Simulation summary

When a bilayer of WSiGeN4 (N-Si-N-W-N-Ge-N from the bottom) on WSiGeN4 (N-Ge-N-W-N-Si-N from the bottom) midway between AbBcBbA BaAcAaB and AbBcBbA CbBaBbC stacking (stacking order: bottom → top, anions: uppercase) is calculated with DFT-LDA (remark: not checked against measurements), the ΔE vs. AbBcBbA BaAcAaB stacking is 41.92 meV per unit cell and the interlayer gap Δz between the interfacial atomic planes is 3.109 Å.
When a bilayer of MoSiGeN4 (N-Ge-N-Mo-N-Si-N from the bottom) on WSi2N4 midway between AbBcBbA BaAcAaB and AbBcBbA CbBaBbC stacking (stacking listed bottom to top, anions in uppercase, layers strained to a common in-plane lattice constant) is calculated with DFT-LDA (remark: not checked against measurements), the ΔE vs. AbBcBbA BaAcAaB stacking is 32.15 meV per unit cell, the interlayer gap Δz between the interfacial atomic planes is 3.043 Å and the out-of-plane potential difference (top minus bottom, in vacuum) is 563.9 mV.